DFT results

1. VSiSb (P4/nmm), neutral N interstitial, 24-atom cell: rSCAN density of states within about 0.4 eV of the Fermi level 0.359 states/eV per atom